Computed values

Si(NH2)2F2 (C2/m) | HSE06 | theoretical direct band gap: 7.54 eV | theoretical energy gap including spin-orbit interaction: 7.50 eV